Compound; Space group; System; Theory; Result
Sn₂GeSe₆; -; freestanding sheet; PBE; E_vac − E_CBM 5.39 eV
CV2; P-3m1; (10-10) surface, 9.9 Å film; PBE; average DOS within approximately ±0.2 eV of the Fermi level 0.827 states/eV per atom
ScInN₂; Pmmn, orthorhombic; -; PBEsol; Debye temperature derived from elastic moduli 604.7 K
PtCu₃; C2/m, monoclinic; (010)-oriented surface, 8.1 Å film; PBEsol; "mean distance to the closest neighbouring atom 2.500 Å; slab thickness between the outermost nuclei 6.644 Å; shortest interatomic distance 2.469 Å"